When monoclinic VSe$_3$ in P2$_1$/m, monoclinic is calculated with r²SCAN+rVV10, the states at the Fermi level is 0.36 per eV per atom.